crystal & symmetry & case & method & work function φ [eV] \\
\hline
(101) tetragonal AgPt$_{2}$Zn$_{2}$ surface & P4/mbm & film thickness 10.5 Å & HSEsol & 4.43 \\